Compound  Case  Method  Remark  Result
β-Si3N4  P–H defect pair (P_Si–H_i), charge -1, spin 1/2, about C1 symmetry, nucleus: N with 2 Si at 1.65 to 1.66 Å, 2.51 Å from the atom with the most spin  r²SCAN on HSE06 geometries  this charge is never the stable one; in a test radical the isotropic part was over 25% off the all-electron value  isotropic ¹⁴N hyperfine coupling a 32.1 MHz; axial ¹⁴N hyperfine coupling b (A∥ = a + 2b) 4.58 MHz
dissociation of gaseous Ir(SiH3)(CO)4 into Ir(SiH3)(CO)3 and CO  -  ωB97M-V//ωB97X-D3(BJ)  not checked against measurements  bond dissociation energy at 0 K 1.11 eV
monoclinic (P21/c) ZrO2 with Y on 12.5% of the cation sites and F on 6.25% of the anion sites  stress-free, one quasi-random Zr28Y4O60F4 cell  DFT (LDA)  -  mean static permittivity (at fixed strain) 18.3; lowest principal static permittivity (at fixed strain) 15.6; middle principal static permittivity (at fixed strain) 19.2; highest principal static permittivity (at fixed strain) 20.1
reaction Si(OH)3-SiH3 + HF2⁻ (Si-Si cleavage, aqueous, Si cluster model)  no further explicit waters, etchant at 1 mol/L, associative path  LC-ωPBE-D3(BJ)/SMD//B3LYP-D4  this method missed its lab check; B3LYP-D4 and ωB97M-V disagree, so the saddle may be misplaced; with so few waters the separated reactants lie too high, so the etchant seems too reactive  Gibbs energy barrier at 25 °C (largest rise from the reactants or any minimum reached first) 63.3 kJ/mol; log10 of the Eyring rate per bond in s⁻¹ (25 °C, 1 mol/L of etchant) 1.7